Computed values

beta-silicon nitride, B_Si-C_N complex, net charge 0, on the nitrogen lattice site with 3 N–Si bonds of 1.73 Å by r2SCAN (remark: such values missed their lab check) -> initial-state N 1s binding-energy shift from the perfect crystal (one atom 3.5 Å from the defect's centre) -0.08 eV, initial-state N 1s binding-energy shift from the perfect crystal (one atom 3.7 Å from the defect's centre) -0.01 eV, initial-state N 1s binding-energy shift from the perfect crystal (one atom 4.9 Å from the defect's centre) 0.34 eV, initial-state N 1s binding-energy shift from the perfect crystal (one atom 5.1 Å from the defect's centre) 0.35 eV
wurtzite aluminum nitride, Va_N defect, defect charge of -1 by r2SCAN (remark: such values missed their lab check; the ground state's spin is unsure) -> initial-state N 1s binding-energy shift from the perfect crystal (one atom 3.3 Å from the defect's centre) -0.81 eV